Crystal	Space group	Case	Method	Remark	Result
Mo4SeTe7	P3m1	neutral Mo-on-Te antisite (site 5 of 7), 36-atom cell, from the pure elements	SevenNet-0 (machine-learned potential)	doubtful: it includes the strain energy of another functional's geometry	formation energy E_f 2.43 eV
rock-salt HfN	Fm-3m	(110) surface, 8.0 Å film	PBE	-	N(E) within ~0.2 eV of EF 0.616 states/eV per atom
Ga2AlP3	P3m1	(11-20) surface, 7.8 Å film	HSE06@PBE	-	EA 3.94 eV
cubic MoSi	P213, no. 198	Bi atom occupying a Si lattice site, 12.5% Bi	LDA	-	N(E) within ~0.4 eV of EF 0.607 states/eV per atom
orthorhombic CoNiB2	Pmc21, no. 26	-	PBE	-	N(E) within ~0.2 eV of EF 0.595 states/eV per atom
orthorhombic MgSiN2	Pna21	(100) surface, 13.3 Å film	PBE	-	EA 2.57 eV
CdBr2 (cadmium bromide)	-	neutral vacancy on the Cd sublattice in a sheet, 36-atom cell, Br-rich	PBE	-	formation energy E_f 1.78 eV
ZnSnAs2	P3m1	(11-20) surface, 6.3 Å film	PBE	-	ionization energy 5.07 eV
BaNiS2	P4/nmm	(100) surface, 8.7 Å film	PBEsol	-	E_vac − EF 4.00 eV
PdTe2	P-3m1	(10-10) surface, 17.5 Å film	PBEsol	-	mean nearest-neighbour distance 2.657 Å; vertical distance between the film's topmost and bottommost nuclei 16.08 Å; shortest interatomic distance 2.643 Å
hexagonal Zn2Sn3O8	P63mc, no. 186	neutral vacancy on the Zn sublattice (4-fold site), 26-atom cell	RPBE	-	total magnetic moment per cell 2 μB; largest local spin magnetic moment μ_spin 0.447 μB
Ga3P2As	P3m1	(11-20) surface, 5.8 Å film	HSE06@PBE	-	calculated Eg^dir 1.212 eV